Computed values

* CsCl-type RuSi (space group Pm-3m, #221), element: Ru: r2SCAN, calibrated ⁹⁹Ru isomer shift -0.45 mm/s